Simulation summary

| Formula | Symmetry | Case | measured | Theory | Result |
|---|---|---|---|---|---|
| Sc2Fe3Ir | R-3m | - | - | PBEsol | softest optical mode frequency at q = 0 (negative if unstable) 145.9 1/cm |
| LaPd5Al2 | I4/mmm | - | - | HSE06 | softest optical mode frequency at q = 0 (negative if unstable) 78.38 1/cm |
| Cd3Hg2S4Te | Imm2 | +3% biaxial strain in the (100) plane | - | r2SCAN | softest optical mode frequency at q = 0 (negative if unstable) 14.27 1/cm |
| CsScGeBr3Cl3 | P1 | on the lattice of RbScGeBr3Cl3 | - | r2SCAN | softest optical mode frequency at q = 0 (negative if unstable) 18.41 1/cm; ε_∞ (isotropic average) 3.383; long-wavelength refractive index n_∞ averaged over polarisation directions 1.839 |
| SnGeSi | P3m1 | -2% biaxial strain in the (0001) plane | - | HSE06 | softest optical mode frequency at q = 0 (negative if unstable) 48.22 1/cm |
| La3YSc2Se3S3 | Cm | constrained to the La3YLu2Se3S3 lattice | - | PET-OMAD-S (machine-learned potential) | softest optical mode frequency at q = 0 (negative if unstable) 75.10 1/cm |
| CaMgPO4F | C2/c | +3.38% shear strain between [100] and [010] | unstrained CaMgPO4F (isokite, C2/c): refractive index = 1.594 (at 589 nm, monoclinic) | r2SCAN | softest optical mode frequency at q = 0 (negative if unstable) 63.86 1/cm; ε_∞ (isotropic average) 2.623; long-wavelength refractive index n_∞ averaged over polarisation directions 1.619 |
| Hf2TiTe6 | C2/m | - | - | r²SCAN+rVV10 | softest optical mode frequency at q = 0 (negative if unstable) 44.30 1/cm |
| Ga4Si | I4/m | - | - | HISS | softest optical mode frequency at q = 0 (negative if unstable) 53.89 1/cm |
| Sn3Pb2Si3 | Amm2 | at 1 GPa | - | r2SCAN | softest optical mode frequency at q = 0 (negative if unstable) 20.49 1/cm |
| Rb2LiRhF6 | Fm-3m | - | - | HSE06 | softest optical mode frequency at q = 0 (negative if unstable) 98.29 1/cm |
| chalcopyrite CuBSe2 | I-42d | - | - | r2SCAN | softest optical mode frequency at q = 0 (negative if unstable) 78.00 1/cm; ε_∞ (isotropic average) 8.838; long-wavelength refractive index n_∞ averaged over polarisation directions 2.973 |
| ordered VW0.5Mo0.5 | Fm-3m | external pressure of 3 GPa | - | SG4 | softest optical mode frequency at q = 0 (negative if unstable) 199.8 1/cm |
| In2GaAl3P6 | P-4m2 | - | - | r2SCAN | softest optical mode frequency at q = 0 (negative if unstable) 58.76 1/cm; average κ_L at 300 K 30.61 W/(m·K); phonon thermal conductivity perpendicular to the c-axis at 300 K 36.45 W/(m·K); κ_L,c(300 K) 18.93 W/(m·K); Tr(κ_L)/3 at 300 K with zero isotopic mass variance 30.85 W/(m·K) |
| InGa2Al2As5 | I-4m2 | under uniaxial strain of +1.5% in the [110] direction | - | SevenNet-0 (machine-learned potential) | softest optical mode frequency at q = 0 (negative if unstable) 49.26 1/cm |
| ZrTe2S | P21/m | - | - | r²SCAN+D3(BJ) | softest optical mode frequency at q = 0 (negative if unstable) 50.07 1/cm |